Simulation summary

Au2Cu3InSn6 in Cm, neutral Sn vacancy (next to 4 Au and 2 Cu), 36-atom cell by r2SCAN meta-GGA → density of states within about 0.4 eV of the Fermi energy 0.347 states/eV per atom
PdNi₂Al₃ in P4/mmm, (110) surface plane, film thickness 8.2 Å by HSE03 (remark: doubtful) → density of states within about 0.2 eV of the Fermi energy 0.346 states/eV per atom
CdBeZnHgTe₄ in I-4 by DFT (PBEsol) → heat of formation -0.31 eV/atom
IrAgCu6 in P4/mmm, neutral Cu vacancy (next to 2 Ag, 8 Cu and 2 Ir), 32-atom cell by r2SCAN meta-GGA → density of states within about 0.4 eV of the Fermi energy 0.573 states/eV per atom
GaAl₃AsP₂Bi in Cm by GFN1-xTB (tight binding) → GH 23.48 GPa, Young's modulus (Voigt–Reuss–Hill average) 61.64 GPa, ω_max(Γ) of the simulation cell 338.1 cm⁻¹, mixing energy relative to GaAl₃P₃Bi and GaAl₃As₃Bi in the R3m structure -10.37 meV/atom, ν (Hill average) 0.313, aggregate compressional wave velocity VP 4.583 km/s
ordered Sc₂In₀.₅Al₀.₅ in P-6m2 by DFT (PBEsol) → elastic constant C33 140.8 GPa, elastic constant C44 47.13 GPa, ν (Hill average) 0.246, aggregate compressional wave velocity VP 5.682 km/s, speed of sound (shear waves, polycrystal) 3.296 km/s, Debye temperature derived from elastic moduli 391.6 K
AgBr, (110) film, about 14 Å thick, with Na for the outermost Ag by HSEsol → CBM depth below vacuum 2.95 eV
WMoS₂Te₂ in Pm by HSE06 hybrid DFT (remark: doubtful: it includes the strain energy of another functional's geometry) → heat of formation -0.52 eV/atom
Mg₂PbMnO₆ in R3, point defect Li_Mg (site 1 of 2), 1/8 substitution by r2SCAN meta-GGA → substitution energy 3.73 eV
Ni₃Cu in R-3m, (11-20) surface plane, film thickness 3.7 Å by r2SCAN meta-GGA → net magnetic moment μ 0.59 μB per atom
CoPd₂ in C2/m, (001) surface plane, film thickness 17.8 Å by vdW-DF2 → workfunction 4.99 eV
CoNi₃ in I4/mmm by r2SCAN+rVV10 → net magnetic moment μ 1.03 μB per atom; vs lab value: CoNi3 (Fm-3m): saturation moment per atom 0.9 μB (extrapolated to 0 K and infinite field, magnetic induction)
ilmenite-type ZnSnO₃ in R-3, point defect Co_Zn, 1/8 substitution by PBEsol+DMFT → largest persistent d-electron local moment in the paramagnet 2.884 μB, largest instantaneous d-electron local moment 2.906 μB
Pd₆CuAl₂ in Fmmm, (100) surface plane, film thickness 6.0 Å by PET-OMAD-S (machine-learned potential) → E_surf 1.71 J m⁻²
TiVO4 in Pmc21 by DFT (PBEsol) → heat of formation -2.68 eV/atom
YCuSi in P-6m2, neutral point defect V_Si, supercell of 36 atoms by BEEF-vdW → density of states within about 0.4 eV of the Fermi energy 0.615 states/eV per atom
Sb2SSeTe in Cm, sheet, 1 layer by rVV10 → calculated direct gap Eg,dir 0.824 eV
Na₃Ca₃InP₄ in P6₃mc, neutral point defect V_P (4-fold site), 44-atom supercell, referenced to the pure elements by r2SCAN+D4 → formation energy 3.47 eV
TiPt₂Se₃Te₃ in P3m1 by vdW-DF-cx → density of states within about 0.4 eV of the Fermi energy 0.488 states/eV per atom, spin polarization near the Fermi level 24.12 %, maximum local spin moment 0.366 μB
BaMg₂AuSi in Fmm2 by DFT-LDA → cell volume per atom 23.3 A^3/atom
FeCo2Pd2 in P-1 by DFT (PBEsol) → density of states within about 0.4 eV of the Fermi energy 1.011 states/eV per atom, spin polarization near the Fermi level -57.15 %, maximum local spin moment 2.739 μB
Sn₄OF₆ in P2₁2₁2₁, (001) surface plane, film thickness 8.0 Å by TASK → calculated direct gap Eg,dir 5.433 eV
YCo₂Ge₂ in I4/mmm by HSE06 hybrid DFT → density of states within about 0.2 eV of the Fermi energy 0.235 states/eV per atom
Rh₇Sn in Fm-3m, point defect In_Sn, 1/4 substitution by BEEF-vdW (remark: doubtful: it includes the strain energy of another functional's geometry) → substitution energy 0.42 eV